Calculated properties

formula & space group & system & functional & theoretical E$_{g}$ [eV] \\
\hline
intermetallic Ir$_{2}$MnGa & P4/mmm, no. 123 & constrained to the Ir$_{2}$ZnGa lattice & LDA (VWN) & 0.00 \\